{"compound": "Zr2Co2Ag", "space_group": "#71", "system": "-0.75% biaxial strain in the (001) plane", "method": "EAM (force field)", "remark": "doubtful: it relaxed to a cell whose proportions differ from the given one's by over 8%; without LO-TO splitting", "ω_max(Γ) [cm-1]": 304}
{"compound": "MgCaO2", "space_group": "Pmmn", "method": "HSE06", "calculated band gap Eg [eV]": 5.91}
{"compound": "HfVF6", "space_group": "Fm-3m", "method": "PBEsol", "lowest zone-center optical phonon frequency (negative if imaginary) [cm-1]": 31.56}
{"compound": "In3Al2As2Sb3", "space_group": "Imm2", "method": "LDA", "formation energy [eV/atom]": -0.18}
{"compound": "InTi2C", "space_group": "#160", "method": "r2SCAN+SOC", "volume per atom [A^3/atom]": 15.0}
{"compound": "W2IrRh", "space_group": "#139", "method": "vdW-DF-cx", "formation energy [eV/atom]": -0.24}
{"compound": "NaZn2AlTe4", "space_group": "I-42m", "method": "optPBE-vdW", "second-order elastic constant C13 [GPa]": 29.27, "second-order elastic constant C33 [GPa]": 42.32, "second-order elastic constant C44 [GPa]": 15.26, "νH": 0.345, "longitudinal sound speed in the polycrystalline material [km s⁻¹]": 3.361, "S-wave velocity of the polycrystalline material [km s⁻¹]": 1.634}
{"compound": "zincblende SiGe", "space_group": "#216", "system": "-1.2% biaxial strain in the (110) plane", "method": "r2SCAN", "strain energy [meV per atom]": 4.094, "average in-plane stress (σxx + σyy)/2 (tensile > 0) [GPa]": -2.484}